[r2SCAN on r2SCAN+rVV10 geometries] free-standing ZrO₂ slab (parent phase: polar orthorhombic Pca21, orientation: (101), cation layers: 8), polarization along c, per 37 Å² cell: 3 H₂O on each side, 1 H⁺ removed from the positive side and added to the negative side (remark: not checked against measurements): γ_surf (mean of both faces, relative to the crystal and free H2O at 0 K) = -0.15 J m-2, formation energy relative to monoclinic P21/c bulk and gas-phase H₂O at 0 K = 6.1 meV per cation, energy of the uncleaved crystal above the bulk monoclinic phase (space group P21/c) = 50.0 meV per cation, E_ads(H₂O) per cell vs. the bare slab (negative = favourable) = -9.502 eV